PBEsol gives rhombohedral Y$_8$GaSe$_4$S$_3$ (space group R$\bar{3}$m) a density of states N(E) averaged over approximately E$_F$ ± 0.4 eV of 0.367 states/eV per atom.